DFT results

With r²SCAN+rVV10, we obtain for the reaction Si2H6(g) + H* → Si2H5* + H2(g) (exchange with a surface group; the molecule's Si atom gives one of its own H atoms to the leaving group, and takes the surface's) at a surface Si atom on H-covered Si(110) (1.25 nm² cell) a Si-Si distance at the transition state (a bond that the reaction forms) of 3.85 Å, a Si-H distance at the transition state (a bond that the reaction forms) of 3.05 Å, a H-H distance at the transition state (a bond that the reaction forms) of 1.07 Å, a Si-H distance at the transition state (a bond that the reaction breaks, shortest of 3) of 1.50 Å, a Si-H distance at the transition state (a bond that the reaction breaks, longest of 3) of 1.64 Å and a lower bound on the transition state's imaginary frequency of 774 cm-1.